At the r²SCAN level, Mn5Co3 intermetallic [Cmmm, No. 65] shows an average energy of a set of vacancies of 2.10 eV.
At the r²SCAN level, Mn3GaAl2 intermetallic [Cmmm, No. 65] shows an average energy of a set of vacancies of 1.51 eV.